Computed values

* TiN (Fm-3m), interstitial B, another low site, B next to 4 N, 1.84 Å from the nearest ideal N site: r2SCAN+rVV10 on rescaled r2SCAN geometries (remark: not checked against measurements) relative energy (above r2SCAN's most stable site, which has B next to 3 N and 1 Ti; without zero-point energy) 0.05 eV
* Nb2N (P-31m), Ni-on-N substitution, lowest-energy inequivalent site: DFT-r2SCAN (remark: not checked against measurements) solution energy (against bulk Ni and N2) 5.35 eV